Computed values

When N substituting for Te in Nb5Te4 (I4/m) (1 in 12) is calculated with GGA-PBEsol, the energy of substitution is 0.42 eV.